crystal, system, method, remark, ⁶⁷Zn quadrupolar coupling constant C_Q [MHz]
amorphous InGaZnO4 (cooled at 270 K/ps), "Zn atom (bonded to 4 O; 2.55 Å from the defect) at an O vacancy holding two H (charge +2; as one H on metal and a hydroxyl; the missing O was bonded to 2 In, 1 Ga and 1 Zn; nearest metals Ga at 1.7 Å, Zn at 2.2 Å, In at 2.3 Å, In at 2.3 Å and In at 3.7 Å)", HSE06 on r2SCAN geometries, such values missed their lab check; a learned potential made the glass, -38.3